Yb2CuOsO6 [#12] by r²SCAN+U => electronic density of states N(E_F) with SO coupling 1.17 per eV per atom
Pu7O12 [R-3] by DFT (r2SCAN) => electronic density of states N(E_F) with SO coupling 1.09 per eV per atom
beta-Sb2Te3 [C2/m] by r²SCAN+rVV10 => electronic density of states N(E_F) with SO coupling 0.29 per eV per atom
Zr5Au4In [P4/mmm] by DFT (r2SCAN) => electronic density of states N(E_F) with SO coupling 0.86 per eV per atom
Y3Mg2Pt3 [#193] by DFT (r2SCAN) => electronic density of states N(E_F) with SO coupling 0.67 per eV per atom, cohesive energy E_c including the spin-orbit interaction 4.93 eV per atom
Au5GaSn4 [#1] by DFT (r2SCAN) => electronic density of states N(E_F) with SO coupling 0.37 per eV per atom
YPtAl2 [#62] by DFT (r2SCAN) => electronic density of states N(E_F) with SO coupling 0.27 per eV per atom, cohesive energy E_c including the spin-orbit interaction 5.15 eV per atom
PbMnO3 [#13] by r²SCAN+U+rVV10 => electronic density of states N(E_F) with SO coupling 0.34 per eV per atom
Sc4NiTe [#62] by DFT (r2SCAN) => electronic density of states N(E_F) with SO coupling 0.89 per eV per atom
Ce2Rh3Sn5 [Cmc21] by DFT (r2SCAN) => electronic density of states N(E_F) with SO coupling 0.89 per eV per atom
SrPa4O10 [#139] by DFT (r2SCAN) => electronic density of states N(E_F) with SO coupling 0.66 per eV per atom
RhIrAl2 [#123] by DFT (r2SCAN) => electronic density of states N(E_F) with SO coupling 0.26 per eV per atom, cohesive energy E_c including the spin-orbit interaction 5.80 eV per atom
DyAgSb2 [#129] by DFT (r2SCAN) => electronic density of states N(E_F) with SO coupling 0.28 per eV per atom
VCo2Pt [#123] by DFT (r2SCAN) => electronic density of states N(E_F) with SO coupling 0.64 per eV per atom, cohesive energy E_c including the spin-orbit interaction 5.02 eV per atom
ScMgPtIn [#216] by DFT (r2SCAN) => electronic density of states N(E_F) with SO coupling 0.48 per eV per atom
Rb2LaPaSe4 [#10] by r²SCAN+rVV10 => electronic density of states N(E_F) with SO coupling 0.53 per eV per atom
YBi2 [#140] by r²SCAN+rVV10 => electronic density of states N(E_F) with SO coupling 0.49 per eV per atom
La4SbNSe2 [#63] by r²SCAN+rVV10 => electronic density of states N(E_F) with SO coupling 0.56 per eV per atom
HfNi2Si2 [#129] by DFT (r2SCAN) => electronic density of states N(E_F) with SO coupling 0.36 per eV per atom, cohesive energy E_c including the spin-orbit interaction 5.66 eV per atom
La2PdSb2 [P63mc] by r²SCAN+rVV10 => electronic density of states N(E_F) with SO coupling 0.12 per eV per atom
V2IrPd5 [Amm2] by DFT (r2SCAN) => electronic density of states N(E_F) with SO coupling 0.74 per eV per atom
Sr3Au4Al2 [#12] by DFT (r2SCAN) => electronic density of states N(E_F) with SO coupling 0.56 per eV per atom
HfGa2Al3 [#115] by DFT (r2SCAN) => electronic density of states N(E_F) with SO coupling 0.30 per eV per atom
La2Au4Zn3In [P-4m2] by DFT (r2SCAN) => electronic density of states N(E_F) with SO coupling 0.68 per eV per atom
IrSnGe [#216] by DFT (r2SCAN) => electronic density of states N(E_F) with SO coupling 0.45 per eV per atom
Ta2Nb2C3 [C2/m] by DFT (r2SCAN) => electronic density of states N(E_F) with SO coupling 0.36 per eV per atom, cohesive energy E_c including the spin-orbit interaction 7.92 eV per atom
MnPt3Zn [#15] by DFT (r2SCAN) => electronic density of states N(E_F) with SO coupling 0.46 per eV per atom, cohesive energy E_c including the spin-orbit interaction 4.54 eV per atom
Y2AuZn4Al3 [#115] by DFT (r2SCAN) => electronic density of states N(E_F) with SO coupling 0.35 per eV per atom
IrGa3 [#44] by DFT (r2SCAN) => electronic density of states N(E_F) with SO coupling 0.10 per eV per atom
Sr2In3Bi2 [#12] by r²SCAN+rVV10 => electronic density of states N(E_F) with SO coupling 0.44 per eV per atom
Ca2MgAu3Al4 [P-4m2] by DFT (r2SCAN) => electronic density of states N(E_F) with SO coupling 0.46 per eV per atom
Ca3Au2Ga [P4/mmm] by DFT (r2SCAN) => electronic density of states N(E_F) with SO coupling 0.62 per eV per atom